Calculated properties

orthorhombic LuSeCl in No. 59 by rev-vdW-DF2 (remark: doubtful) => mean electron mass 0.54 electron masses
tetragonal Mg2CdZnTe4 in No. 121, -1% biaxial strain parallel to (001) by DFT (PBEsol) => mean electron mass 0.12 electron masses
orthorhombic Al4InP2Sb3 in No. 44, +1.5% [001] uniaxial strain, lateral dimensions fixed by WC => mean electron mass 0.13 electron masses
orthorhombic Ba3CaTe2Se2 in No. 46 by AM05 => mean electron mass 0.35 electron masses
trigonal CsGeBiI6 in No. 149 by hybrid DFT (HSE06) => mean electron mass 0.61 electron masses
rhombohedral Sr2TeI2 in No. 166 by vdW-DF-cx => mean electron mass 0.57 electron masses
tetragonal AuAlSnSe4 in No. 82 by DFT (PBEsol) => mean electron mass 0.08 electron masses
monoclinic W2Mo2Se3Te5 in No. 8, under 4 GPa pressure by r2SCAN+rVV10 (remark: doubtful) => mean electron mass 0.46 electron masses
ICl3 in P-1, at 0.5 GPa by r2SCAN+D3(BJ) (remark: doubtful) => mean electron mass 0.57 electron masses
Be4CdTe5 in P3m1 by DFT (PBEsol) => mean electron mass 0.58 electron masses
tetragonal NaAlSe2 in No. 122, in the unit cell of AgAlSe2 by DFT (PBEsol) => mean electron mass 0.23 electron masses
Ag2GaAsSe4 in I-4 by DFT (r2SCAN) => mean electron mass 0.48 electron masses
rhombohedral Rb4CdAs2 in No. 166, in the unit cell of K4CdAs2 by LAK => mean electron mass 0.27 electron masses
trigonal CsCdInCl6 in No. 149 by hybrid DFT (HSE06) => mean electron mass 0.62 electron masses
monoclinic CH7N3O3 in No. 14 by TM => mean electron mass 7.79 electron masses
monoclinic C6H8As2 in No. 14, under 4 GPa pressure by r2SCAN+D3(BJ) => mean electron mass 0.41 electron masses
monoclinic Au4Ga4TeSe7 in No. 6 by DFT (PBEsol) => mean electron mass 0.43 electron masses
monoclinic C2P4O4Se3 in No. 15 by DFT (LDA) => mean electron mass 0.88 electron masses
thiogallate-type CdAl2Se4, +1.6% biaxial strain parallel to (001) by DFT (PBEsol) => mean electron mass 0.18 electron masses
BaSrRhH5 in Imm2, -2.4% uniaxial strain along [100] by hybrid DFT (HSE06) => mean electron mass 0.61 electron masses
orthorhombic Hf2TiSiO8 in No. 35 by DFT (r2SCAN) (remark: doubtful) => mean electron mass 1.71 electron masses
CsKNa2Mg4P4 in I4mm by DFT (r2SCAN) => mean electron mass 0.24 electron masses
tetragonal BaCu2O2 in No. 141 by DFT (r2SCAN) => mean electron mass 0.37 electron masses
CdPb4S5 in I4/mmm by DFT (r2SCAN) => mean electron mass 0.26 electron masses